Simulation summary

Within rev-vdW-DF2, Co on Mo's site in free-standing monolayer 2H-MoSe2 (remark: not checked against measurements) is found to have a formation energy when neutral (from hcp Co and bcc Mo) of 3.20 eV.

the Mo-on-S substitutional defect in suspended monolayer 2H-MoS2 subjected to 2% equibiaxial tension was studied in r2SCAN+rVV10 (remark: not checked against measurements), where its formation energy when neutral (from bcc Mo and α-S) equals 5.39 eV, its formation energy when neutral (Mo-rich) equals 4.02 eV and its formation energy when neutral (S-rich) equals 8.13 eV.

Within rev-vdW-DF2, substrate-free 1L 2H-WSe2 with one H adatom (remark: the same atoms are lower as another defect; not checked against measurements) is found to have a formation energy when neutral (from H2 gas) of 1.95 eV.

an adatom of O on free-standing monolayer WS2 (2H) under 2% biaxial compression was studied in HSE06 (remark: not checked against measurements), where its formation energy when neutral (from O2 gas) equals -0.15 eV.